When W2ScCuO8 in P2, no. 3 is calculated with PBEsol, the average volume per atom is 11 Å3/atom.
We ran SevenNet-0 (machine-learned potential) on ScInO3 in C2/m, no. 12 and found that its bulk elastic modulus is 133 GPa.